Calculated properties

NbWMo₂ (space group Fm3̄m, No. 225)
functional: PET-OMat-S (machine-learned potential)
min. optical phonon freq. at Γ (imag. as negative): 179.6 cm⁻¹

Ta3NbC4 (space group P-6m2)
functional: MACE-MPA-0 (machine-learned potential)
min. optical phonon freq. at Γ (imag. as negative): 93.43 cm⁻¹

Cd₄TeS₃ (space group P4̄3m, No. 215), uniaxial [111] strain of +0.8%
functional: DFT-LDA
min. optical phonon freq. at Γ (imag. as negative): 44.71 cm⁻¹

LaAu₂Si₂ (space group I4/mmm, No. 139), at the lattice parameters of LaCu₂Si₂
functional: PET-MAD-S 1.6 (machine-learned potential)
min. optical phonon freq. at Γ (imag. as negative): 88.22 cm⁻¹

CdHg5Te6 (space group C2)
functional: DFT-LDA
min. optical phonon freq. at Γ (imag. as negative): 18.03 cm⁻¹

ZnGaAlSe₄ (space group I4̄, No. 82), under 2 GPa
functional: GGA-PBEsol
min. optical phonon freq. at Γ (imag. as negative): 78.76 cm⁻¹
ε∞ (isotropic average): 7.469
isotropically averaged refractive index n(λ → ∞): 2.733
optical birefringence (extraordinary minus ordinary): 0.012

GaBP₂ (space group R3m, No. 160), uniaxial [0001] strain of +1%
functional: GGA-PBEsol
min. optical phonon freq. at Γ (imag. as negative): 125.4 cm⁻¹

Cs₂ClBr (space group P4/mmm, No. 123), +2.4% (001) biaxial strain
functional: PET-OMAD-S (machine-learned potential)
min. optical phonon freq. at Γ (imag. as negative): 30.33 cm⁻¹

Ga₂SeS, two-dimensional structure
functional: GGA-PBE
min. optical phonon freq. at Γ (imag. as negative): 60.81 cm⁻¹

cristobalite-type BAsO₄ (space group I4̄, No. 82), +1% (110) biaxial strain
functional: GGA-PBEsol
min. optical phonon freq. at Γ (imag. as negative): 196.1 cm⁻¹
ε∞ (isotropic average): 3.078
isotropically averaged refractive index n(λ → ∞): 1.754
experimental value: unstrained BAsO4 (tetragonal, I-4): refractive index = 1.68 (at 589 nm)

Al₄Se₃S (space group P3m1, No. 156)
functional: PBE+D3(BJ)
min. optical phonon freq. at Γ (imag. as negative): 22.91 cm⁻¹

ceria (CeO₂) (space group Fm3̄m, No. 225), uniaxial [110] strain of +2%
functional: GGA-PBE
min. optical phonon freq. at Γ (imag. as negative): 242.6 cm⁻¹

TiTa₂Nb₃N₆ (space group Cm, No. 8)
functional: PET-MAD-S 1.6 (machine-learned potential)
min. optical phonon freq. at Γ (imag. as negative): 96.80 cm⁻¹

ReMoO6 (space group Pmm2)
functional: SevenNet-l3i5 (machine-learned potential)
min. optical phonon freq. at Γ (imag. as negative): -140.9 cm⁻¹

2H-SnS2 (space group P-3m1), +0.75% shear strain between [11-20] and [0001]
functional: MACE-MPA-0+D3(BJ) (machine-learned potential)
min. optical phonon freq. at Γ (imag. as negative): 200.1 cm⁻¹

Cd7Pb (space group P4/mmm)
functional: PET-OMat-S (machine-learned potential)
min. optical phonon freq. at Γ (imag. as negative): 24.96 cm⁻¹

YAlInN3 (space group P3m1)
functional: MACE-MPA-0 (machine-learned potential)
min. optical phonon freq. at Γ (imag. as negative): 90.70 cm⁻¹

θ-TaN (space group P6̄m2, No. 187), +1% (0001) biaxial strain
functional: r²SCAN
min. optical phonon freq. at Γ (imag. as negative): 517.8 cm⁻¹

Cd₄CI₄ (space group I4/mmm, No. 139)
functional: SevenNet-l3i5 (machine-learned potential)
min. optical phonon freq. at Γ (imag. as negative): -47.43 cm⁻¹

A-type La₂O₃, -3% (0001) biaxial strain
functional: GGA-PBEsol
min. optical phonon freq. at Γ (imag. as negative): 103.2 cm⁻¹
ε∞ (isotropic average): 4.847
experimental value: unstrained La2O3 (P-3m1): electronic permittivity = 4 (refractive index squared)

trigonal Te (space group P3₂21, No. 154)
functional: WC
min. optical phonon freq. at Γ (imag. as negative): 79.29 cm⁻¹

Cu₃Cl₂Br (space group Immm, No. 71)
functional: revPBE
min. optical phonon freq. at Γ (imag. as negative): -58.33 cm⁻¹

NbWO₄ (space group Cmmm, No. 65)
functional: GGA-PBE
min. optical phonon freq. at Γ (imag. as negative): 134.7 cm⁻¹

2H-WSe2 (space group P63/mmc), +2% biaxial strain in the (0001) plane, other dimensions held
functional: optB88-vdW
min. optical phonon freq. at Γ (imag. as negative): 21.58 cm⁻¹

TiSiO₄ (space group Cmmm, No. 65), +1.5% (010) biaxial strain
functional: rigid-ion Morse (force field)
min. optical phonon freq. at Γ (imag. as negative): -113.2 cm⁻¹

IrAl2 (space group P4/mmm)
functional: r²SCAN
min. optical phonon freq. at Γ (imag. as negative): 196.9 cm⁻¹

WPt (space group P4/mmm, No. 123), uniaxial [110] strain of -1.5%
functional: PET-OMat-S (machine-learned potential)
min. optical phonon freq. at Γ (imag. as negative): 95.10 cm⁻¹

In₂AlAs₃ (space group I4̄m2, No. 119)
functional: MACE-MPA-0 (machine-learned potential)
min. optical phonon freq. at Γ (imag. as negative): 56.53 cm⁻¹

GaS, two-dimensional structure
functional: DFT-LDA
min. optical phonon freq. at Γ (imag. as negative): 69.26 cm⁻¹

NiAs-type ScTe, +1% (0001) biaxial strain
functional: GGA-PBEsol
min. optical phonon freq. at Γ (imag. as negative): 119.8 cm⁻¹

Ca₃ZnF₈ (space group Cmmm, No. 65)
functional: SevenNet-l3i5 (machine-learned potential)
min. optical phonon freq. at Γ (imag. as negative): 51.50 cm⁻¹

thortveitite-type Mg₂As₂O₇ (space group C2/m, No. 12), uniaxial [100] strain of -0.8%
functional: GGA-PBEsol
min. optical phonon freq. at Γ (imag. as negative): -99.85 cm⁻¹
ε∞ (isotropic average): 3.251
isotropically averaged refractive index n(λ → ∞): 1.803